Task: estimate the PBEsol+DMFT result for an antimony dopant on a tellurium site (site 1 of 4) in VTe2 in P-6m2 (dopant: Sb, 4.17%).
Answer: largest lasting moment of a d shell in the paramagnet 1.045 μB and largest instantaneous moment of a d shell 2.144 μB

Task: estimate the PBEsol+DMFT result for a copper dopant on a magnesium site in MgSc2MnO6 in R-3 (substitution level 1/4).
Answer: largest lasting moment of a d shell in the paramagnet 2.955 μB and largest instantaneous moment of a d shell 3.153 μB